Calculated properties

mBEEF gives MgY2ZrN4 (space group I-42m) a heat of formation of -1.56 eV per atom.